Formula; Symmetry; System; Method; Remark; Result
CHC adsorbed on Ru/Si-terminated CsCl-type RuSi(110) precovered with 9.3 SiCl per nm²; -; 0.97 nm² cell; optB88-vdW//rev-vdW-DF2; "the same calculation in rev-vdW-DF2 missed its lab check on clean surfaces; the surface itself rearranges; the layer rearranges into a lower form than its reference"; "energy of formation from CH₄(g) and H₂(g) 4.66 eV; change in adsorbate binding energy from the clean surface (positive = weakened, negative = strengthened) 1.36 eV"
CH₃O on the (0001) face of ruthenium precovered by 1,3-cyclohexadiene at 1.9 per nm²; -; 1.59 nm² cell, chd: 1,3-cyclohexadiene; rev-vdW-DF2; this method missed its lab check on clean surfaces; reaction energy to form it from the gases CH₄, H₂O and H₂ 0.51 eV
an extra Sn atom in amorphous SiBCN with 8% H; -; mean over cells' lowest sites; r²SCAN; "not checked against measurements; the glass is a bond-switching model; the guest binds to a flaw of the glass in some cells; a charge between them is left out, as it didn't stay on the guest"; trap level Et − Ev (2+/0) 0.46 eV
amorphous Si2N2O with 1.7 NH2, 3.4 OH and 3.4 NH per nm², after adsorbing 3.4 HF per nm²; -; 1.18 nm² cell; r2SCAN+rVV10; "a rebuilt layer, which a real surface needn't reach; one patch of a glass that a learned potential made; the starting surface has a lower form"; "mean net atomic charge (Bader) of added F with 1 Si neighbors -0.88 e; r(F-Si), average bond length for added F atoms bonded to 1 Si 1.597 Å"
La-substituted polar orthorhombic HfO₂ with La on 6.25% of cation sites and 1.56% of the O sites vacant to compensate it; -; clamped to the polar phase's (111) plane at +1% biaxial strain, in its own lowest orientation, one quasi-random Hf30La2O63 cell; r²SCAN; not checked against measurements; energy difference from the polar Pca2_1 film, E − E_film(Pca2_1) 0.0 meV per formula unit
amorphous ternary oxide containing gallium and zinc in a mole ratio of 1 to 2; -; "Ga atom (with a share of the trapped electrons; neighbours O at 1.94, 1.94 and 2.02 Å; nearest metal Zn at 2.43 Å; 1.6 Å from the defect) at an O vacancy holding one H (charge -1; as H on metal; the missing O was bonded to 1 Ga and 2 Zn; nearest metals Zn at 1.5 Å, Ga at 1.6 Å, Zn at 1.9 Å, Ga at 3.2 Å and Zn at 3.2 Å)"; HSE06 ΔSCF on r2SCAN geometries; "not checked against measurements; a learned potential made the glass; metals trap two of the electrons, and in HSE06 such forms are almost never as stable as charge +1; without the cell's charged background, about 0.2 eV higher per unit of positive charge"; Ga 2p chemical shift in binding energy, referenced to the average of all Ga sites in the defect-free film -0.67 eV
zinc-blende GaP; F-43m; Mn on Ga's site, charge 0, spin 2, about C3v symmetry, nucleus: P with 4 Ga at 2.35 to 2.36 Å, 5.95 Å from the atom with the most spin, mean of 6 alike; DD-PBE0 on HSE06 geometries; -; N↑ − N↓ in the atom's Voronoi cell 0.006 electrons
amorphous ternary oxide containing gallium and zinc in a mole ratio of 1 to 1; -; "O atom (bonded to 2 Ga and 2 Zn; 3.53 Å from the defect) at interstitial H (charge -1; as H on metal; nearest metals Zn at 1.6 Å, Zn at 1.8 Å, Ga at 3.1 Å, Ga at 3.2 Å and Zn at 3.3 Å)"; HSE06 on r2SCAN geometries; "such values missed their lab check; a learned potential made the glass; usually not the lowest form at this charge"; NQCC C_Q for ¹⁷O 1.83 MHz
hydroxylated hexagonal La2O3(0001), with 10.0 OH per nm²; -; "surface O atom (bonded to H and 2 La, and to C of the adsorbate; donating an H bond to O; 0.1 Å above the adsorbate-free surface's top heavy atom) beside intact adsorbed HCOOH, coverage 0.83 per nm²"; r2SCAN ΔSCF on r2SCAN+rVV10 geometries; "its lab check passed, but had no case like this; one of several forms of this termination; the surface is metastable, as it has a lower form; the substrate's O line converged slowly; at best metastable, as a reacted form is lower; a bond of the surface opens"; O 1s XPS shift due to initial-state effects, measured from the substrate's own peak 2.56 eV
cubic Y₂O₃; -; pair made of a vacancy on the O sublattice and a vacancy on the Y sublattice, charge 0, spin 1/2, on the Y site with 6 O at a mean 2.28 Å, about C1 symmetry, nucleus: O with 3 Y at 2.28 to 2.39 Å, with the most spin; HSE06; this charge is never the stable one; "¹⁷O isotropic hyperfine coupling constant -42.4 MHz; electron–nuclear dipolar coupling constant T for ¹⁷O (A∥ = A_iso + 2T) -128 MHz; CQ(¹⁷O) -15.4 MHz; ηQ 0.04; N↑ − N↓ in the atom's Voronoi cell 0.888 electrons; s-orbital spin population in the atom's PAW sphere 0.012 electrons"
substitutional Sn on the Nb site in amorphous NbN; -; mean over sites; RPBE on r2SCAN geometries; "not checked against measurements; a learned potential made the glass"; energy of substitution with Sn and Nb chemical potentials taken from the bulk elements 3.53 eV
MgF2(110); -; ligand transfer F* + Sn(acac)2 → acac* + SnF(acac), which hands acac to a top Mg atom (originally bonded to 5 F), 1.58 nm² cell; r2SCAN+rVV10; "crowded by its periodic images; the saddle may be that of another motion"; "zero-point correction to the activation barrier (from an intermediate) 0.00 eV; zero-point vibrational energy correction to the TS energy, with separated reactants as the zero of energy 0.00 eV"
Au2 Ca1; Imma; -; PBEsol; not checked against measurements; "resistivity–mean free path product for transport along a, constant-λ approximation 12.2 ×10⁻¹⁶ Ω m²; ρλ along the b axis at constant λ 20.5 ×10⁻¹⁶ Ω m²; ρλ along the c axis at constant λ 15.4 ×10⁻¹⁶ Ω m²; orientation-averaged ρ₀λ figure of merit in the constant-mean-free-path approximation 15.3 ×10⁻¹⁶ Ω m²"
baddeleyite (ZrO₂); -; pair made of a C dopant on an O site and a Sr dopant on a Zr site, charge -2, on the O site with 4 Zr at 2.15 to 2.27 Å; r²SCAN; such values missed their lab check; "O 1s BE shift vs. the defect-free crystal in the initial-state approximation (single atom 3.3 Å from the defect centre, 3rd highest in value of 3 environments at this distance) -0.94 eV; initial-state O 1s core-level binding energy shift relative to the pristine crystal for an atom 3.3 Å from the defect center (2nd highest value among 3 inequivalent site types at that distance) -0.43 eV; initial-state ΔEB(O 1s), defective minus perfect crystal, for a single atom 3.3 Å from the defect centre (highest signed value of 3 site types there) -0.30 eV; ΔEB(O 1s) w.r.t. perfect bulk (initial-state approx., 1 atom, 3.5 Å from defect center) -0.53 eV; ΔEB(O 1s) w.r.t. perfect bulk (initial-state approx., 1 atom, 3.7 Å from defect center) -0.72 eV"
rutile TiO2; P42/mnm; Pt on Ti's site, charge -2; r²SCAN; "such values missed their lab check, which had only other elements; the ground state's spin is unsure"; "Ti 2p core-electron binding energy shift ΔCEBE referenced to defect-free bulk (initial-state model, mean of 2 atoms at a distance of 3.0 Å from the defect centre) -0.22 eV; Ti 2p core-electron binding energy shift ΔCEBE referenced to defect-free bulk (initial-state model, mean of 4 atoms at a distance of 3.6 Å from the defect centre) -0.56 eV"
vitreous WO₃; -; reaction W-O + HBr → W-Br + H-O of one molecule with one W-O bond, at one 1.7 Å bond picked for a low transition state, with the attacked W bonded to 5 O, and the leaving O to 1 W; rev-vdW-DF2 on r2SCAN+rVV10 geometries; "barely checked against measurements; a learned potential made the glass; its cells are open ones, with large voids; probably about 0.2 eV too low, to judge by coupled cluster on molecules; the search is unsure in glasses with a metal; the attacked bond doesn't fully break"; "E(TS) − E(free molecule) − E(empty glass) -0.14 eV; energy barrier relative to the most stable pre-reaction complex at the bond 0.25 eV"